Simulation summary

compound  symmetry  functional  result
C17H14O4  P-1, triclinic  r2SCAN+rVV10  formation enthalpy -0.17 eV/atom
Ca2MnPd3Sb4  P-4m2, tetragonal  r²SCAN  average Bader charge of Ca 1.46 e; average Bader charge of Mn 0.67 e; average Bader charge of Pd -0.75 e; average Bader charge of Sb -0.34 e
Sc6MgRh5  Immm, orthorhombic  r²SCAN  DOS at the Fermi level 0.44 per eV per atom
Cs2Cr4O13  P21/c, monoclinic  r²SCAN  mean Cs Bader volume 36.2 Å3; mean Cr Bader volume 7.4 Å3; mean O Bader volume 18.2 Å3
Ba2CaPd4Sb3  P-4m2, tetragonal  r2SCAN+rVV10  product of resistivity and electron mean free path along the least favourable axis 49.6 ×10⁻¹⁶ Ω m²
PdSnTe3  C2/m  r2SCAN+rVV10  computed spin-orbit-corrected direct band-gap energy 0.60 eV
Ti3SbS8  R-3m, rhombohedral  r2SCAN+rVV10  plasma frequency ω_p 1.59 eV; root mean square (RMS) electron velocity on the Fermi surface 2.86 ×10⁵ m/s; bulk resistivity × electron mean free path 59.4 ×10⁻¹⁶ Ω m²; minimum unscreened plasma frequency 0.21 eV; maximum plasma frequency 1.95 eV; ρλ along the most favorable axis 40.0 ×10⁻¹⁶ Ω m²
K2RuONBr5  Pnma, orthorhombic  r2SCAN+rVV10  stiffness coefficient c11 24.4 GPa; stiffness coefficient c12 12.1 GPa; stiffness coefficient c13 11.8 GPa; stiffness coefficient c22 38.7 GPa; stiffness coefficient c23 14.0 GPa; stiffness coefficient c33 26.6 GPa
V6WMo5  Immm, orthorhombic  r²SCAN  imaginary part of the interband dielectric function at 3 eV 22; imaginary part of the interband dielectric function at 5 eV 17
SnN2Se2  C2/m, monoclinic  r2SCAN+rVV10  stiffness coefficient c46 1.7 GPa
Ba2PdZn4Ga3  P-4m2, tetragonal  r²SCAN  product of resistivity and electron mean free path along the least favourable axis 33.6 ×10⁻¹⁶ Ω m²
MgTi2In3  P4/mmm, tetragonal  r²SCAN  unsigned quadrupole coupling constant (QCC) of Ti 20.5 MHz; highest NQR transition frequency for Ti 4.40 MHz
Ba2AuSn2  C2/m, monoclinic  r²SCAN  plasma frequency ω_p 1.92 eV; root mean square (RMS) electron velocity on the Fermi surface 2.73 ×10⁵ m/s; bulk resistivity × electron mean free path 40.4 ×10⁻¹⁶ Ω m²; minimum unscreened plasma frequency 1.29 eV; maximum plasma frequency 2.53 eV; ρλ along the most favorable axis 26.8 ×10⁻¹⁶ Ω m²
Ca5Sn2P6  Pbam, orthorhombic  r²SCAN  first-order pressure coefficient of the electronic gap -3.4 meV/GPa; computed band-gap deformation potential dE_g/d ln V 0.18 eV; computed a_V (lowest direct gap) -0.74 eV; bulk modulus of elasticity 54.2 GPa
CaLaSn4  Cmcm  r²SCAN  mean Ca Bader volume 16.5 Å3; mean La Bader volume 24.5 Å3; mean Sn Bader volume 34.0 Å3
CuCrZrS4  P2/m, monoclinic  r²SCAN  average Bader charge of Cu 0.68 e; average Bader charge of Cr 1.37 e; average Bader charge of Zr 2.15 e; average Bader charge of S -1.05 e
SrYSi3  Cmcm  r²SCAN  hyperbolic window width 0.00 eV; mean interband ε″ (800–2500 nm) 29
Cs2SrPu2O7  Aem2, orthorhombic  r2SCAN+U  mean Cs Bader volume 33.8 Å3; mean Sr Bader volume 17.0 Å3; mean Pu Bader volume 14.8 Å3; mean O Bader volume 15.1 Å3
Sc2RuAuC  P4/mmm, tetragonal  r²SCAN  unscreened intraband plasma energy 4.08 eV; lowest principal unscreened plasma frequency 3.61 eV; lowest plasmon excitation energy 14.13 eV; plasmonic FOM (−Re ε/Im ε) at 633 nm 0.27; solar absorptance at zero transmittance 42 %; daylight transmittance of a 10 nm film 37 %
C12H20N2O2  P-1  r2SCAN+rVV10  C 2p electron count per atom (filled states) 2.8; carbon 2p band centre (filled states only, valence band top at zero) -5.34 eV; H 1s electron count per atom (filled states) 0.7; hydrogen 1s band centre (filled states only, valence band top at zero) -5.54 eV; O 2p electron count per atom (filled states) 4.6; oxygen 2p band centre (filled states only, valence band top at zero) -4.02 eV
YPt2CuGa  I-4m2, tetragonal  r²SCAN  d_NN(Pt–Cu) 2.57 angstrom; d_NN(Pt–Ga) 2.57 angstrom; d_NN(Y–Pt) 3.00 angstrom
CoInSn4  C2/c, monoclinic  r²SCAN  size of the spin moment per cobalt atom with spin-orbit interaction included 0.90 μB; net μ_spin (SOC) 0.78 μB per formula unit
C5H15Cl2NPW  P-1, triclinic  r2SCAN+rVV10  stiffness coefficient c11 23.5 GPa; stiffness coefficient c12 6.6 GPa; stiffness coefficient c13 4.0 GPa; stiffness coefficient c22 26.6 GPa; stiffness coefficient c23 6.5 GPa; stiffness coefficient c33 21.9 GPa
C11H13ON4Cl  P1, triclinic  r2SCAN+rVV10  energy separation between the two highest valence bands 0.08 eV